DFT results

With r2SCAN, we obtain for Si substituting for Ga in θ-CuGa2 [P4/mmm] (25% Si) a density of electronic states g(E) within roughly 0.4 eV on either side of the Fermi level of 0.240 states/eV per atom.